Task: estimate the r²SCAN result for Zr₆ON₂(213) surface (Pnnm, no. 58).
Answer: E_vac − EF 3.15 eV

Q: What does r²SCAN give for Sn₆CrGe₆Te₁₃(123̄2) surface (R3, no. 146)?
A: The E_surf is 0.25 J m⁻².

Q: What does r²SCAN give for K3ScV2O8 (P-3m1)?
A: The formation energy is -2.79 eV per atom.

Q: What does r²SCAN give for V2O(PO4) (I41/amd)?
A: The Wulff shape elongation is 1, the flatness of the crystal's equilibrium form is 1.09, the ⟨γ⟩_Wulff is 1.30 J m⁻², the E_f of a 5 nm nanoparticle is -2.424 eV per atom and the equilibrium crystal shape (ECS) sphericity Ψ is 0.93.

Task: estimate the HSE06 result for TlAgCd2S4 (Pmn21).
Answer: computed minimum direct band gap 1.26 eV and computed band gap with SOC 1.26 eV

Q: What does HSE06 give for Hf3(BO3)4 (I-43d)?
A: The computed minimum direct band gap is 6.76 eV.

Q: What does r²SCAN give for Fe3SnGe (R-3m)?
A: The magnetization M is 1.43 μB/atom.

Task: estimate the r²SCAN+rVV10 result for HgWO₄ (mercury tungstate) (P2₁/c, no. 14).
Answer: formation energy -1.74 eV per atom
Experimentally, HgWO4 (C2/c) has a formation enthalpy of -937 kJ/mol (298 K).

Task: estimate the r²SCAN+rVV10 result for RbSbO3 (Pn-3) (no spin).
Answer: formation energy -1.81 eV per atom

Task: estimate the r²SCAN result for the (101) surface of ScNiCu2 (Pmmn) (no spin).
Answer: E_vac − EF 3.25 eV

Task: estimate the r²SCAN result for WKO₃F (P6̄, no. 174).
Answer: E_hull (compound itself excluded from the hull) -10 meV atom⁻¹

Q: What does r²SCAN give for LaNi2Pt3 (P6/mmm)?
A: The mean atomic volume is 16.8 A^3/atom.

Q: What does r²SCAN give for HoGaO3 (P63cm) (remark: 4f moments left out)?
A: The magnetization M is 0.00 μB/atom.

Task: estimate the r²SCAN result for the (110) facet of SiB₃ (silicon triboride) (Imma, no. 74).
Answer: E_surf 2.04 J m⁻²

Q: What does r²SCAN+rVV10 give for Ni₁₁Ge₃Se₂(001) surface (I4/mmm, no. 139)?
A: The E_vac − EF is 4.77 eV.

Task: estimate the RPBE result for Fe7Ni8Ge8 (F-43m) (compare: mixture).
Answer: DFT-RPBE band gap energy Eg 0.00 eV

Task: estimate the band alignment (HSE06, as a correction to r²SCAN+rVV10) result for Al₂MgTeSe₃(111̄) surface (Cm, no. 8) (against: water).
Answer: HSE06 limiting driving force for water splitting at pH 7 on the most stable surface 0.09 eV

Task: estimate the r²SCAN result for RhCsGeSeS₃ (R3̄, no. 148).
Answer: magnetization M 0.00 μB/atom

Task: estimate the r²SCAN result for Ti₁₉CuN₂₀ (Imma, no. 74).
Answer: formation energy -1.82 eV per atom

Task: estimate the r²SCAN result for scheelite-type calcium molybdate (I4₁/a, no. 88).
Answer: modulus of elasticity in shear 41 GPa and Young's modulus E 105 GPa
As measured, it has a shear modulus of 40 GPa (tetragonal, single crystal, 298 K, Hill average of single-crystal constants, adiabatic, ultrasonic pulse) and a Young's modulus of 103 GPa.

Task: estimate the r²SCAN+rVV10 result for the (110) facet of LiInTe₂ (lithium indium telluride) (I4̄2d, no. 122) (against: water).
Answer: ionization potential (semilocal DFT) 5.78 eV and semi-local DFT electron affinity (EA) 3.69 eV

Task: estimate the r²SCAN result for the (11-21) surface of WMoO6 (P3m1) (remark: may be polar).
Answer: E_surf 0.65 J m⁻²

Task: estimate the r²SCANh result for W₄Na₁₅O₂₀ (P1̄, no. 2).
Answer: formation energy -2.12 eV per atom

Q: What does r²SCAN give for Hf3Al3C (Fd-3m)?
A: The magnetization M is 0.00 μB/atom.

Q: What does r²SCAN give for Ga₂Co₅As₂ (R3̄m, no. 166)?
A: The modulus of elasticity in shear is 25 GPa and the Young's modulus E is 64 GPa.

Task: estimate the the study of a defect (r²SCAN, against HSE06's band edges) result for S-site P in GaZnCuSrS₄ (I4̄, no. 82).
Answer: formation energy of the defect with the Fermi level at mid-gap, under growth conditions that favour it 1.33 eV

Task: estimate the r²SCAN result for Ba8NiPt7Si8 (R3).
Answer: computed bandgap 0.00 eV

Q: What does PBEsol, for its lowest face give for PtMo₂W₆Ta₈C₈N₇ (P6̄m2, no. 187)?
A: The surface energy is 2.61 J m⁻² and the work function Φ is 4.84 eV.

Q: What does HSE06 give for Sn₂₃Sr₇Sb₂O₃₂ (P1, no. 1)?
A: The formation energy is -1.56 eV per atom.

Q: What does r²SCAN give for Nb₂Na₄S₁₁ (C2, no. 5)?
A: The density ρ is 2.27 g/cm³, the E_hull (compound itself excluded from the hull) is 61 meV atom⁻¹ and the cohesion energy is 3.85 eV per atom.

Task: estimate the r²SCAN+rVV10 result for TiZr₂Se₂ (I4/mmm, no. 139).
Answer: maximum local magnetic moment 0.99 Bohr magnetons, μ_0M_s 0.00 T, magnitude of the spin polarisation of the Fermi-level density of states 0.00 % and energy advantage of parallel spin alignment over the best alternative arrangement -47 meV per magnetic atom

Q: What does HSE06 give for Nb₂Ga₂Sr₃BaO₁₂ (Ibam, no. 72)?
A: The computed bandgap is 4.84 eV.